Computed values

| Crystal | Symmetry | System | Functional | Result |
|---|---|---|---|---|
| tetragonal TaSi<sub>2</sub>C<sub>3</sub> | #119 | - | SevenNet-l3i5 (machine-learned potential) | bulk modulus 171 GPa |
| In4Al2AsPSb4 | C2 | at 2 GPa | HSE06 | volume 29.1 Å³ per atom |
| tetragonal Ba<sub>2</sub>LuO<sub>3</sub>F | #129 | - | SevenNet-l3i5+D3(BJ) (machine-learned potential) | volume 18.1 Å³ per atom |
| InCrO2 | R-3m | - | HSE06 | formation energy -1.77 eV per atom |